First-principles data

According to hybrid DFT (HSE06), Ti on Hf's site next to interstitial O in HfO2 (space group Pca21) (charge -1, spin 1/2, about C1 symmetry, nucleus: Hf with 8 O at 2.05 to 2.39 Å, 4.37 Å from the atom with the most spin) (remark: this charge is never the stable one; the electron may be partly the host's own; the isotropic part lacks core polarization) has a ¹⁷⁷Hf isotropic hyperfine parameter a_iso of 0.61 MHz and a dipolar ¹⁷⁷Hf hyperfine coupling constant T (A∥ = a_iso + 2T) of 2.47 MHz.